- Y2Co2SnC (space group Immm): r2SCAN meta-GGA electric field gradient Vzz at Y 4.72 ×10²¹ V/m², asymmetry parameter of the electric field gradient at Y 0.36, electric field gradient Vzz at Co -2.37 ×10²¹ V/m², asymmetry parameter of the electric field gradient at Co 0.47, absolute value of the nuclear quadrupole coupling constant of cobalt 24.0 MHz, highest ν_NQR(Co) 5.03 MHz